{"formula": "W self-diffusion along the Σ11 (113)[1-10] symmetric tilt grain boundary in bcc W", "xc": "DFT-PBEsol", "remark": "the same calculation in r2SCAN missed its lab check", "migration barrier of the W vacancy (along [1-10]) [eV]": 1.77, "migration barrier of the W vacancy (along [33-2]) [eV]": 1.77, "migration barrier of the W self-interstitial (along [1-10]) [eV]": 1.01, "migration barrier of the W self-interstitial (along [33-2]) [eV]": 1.51}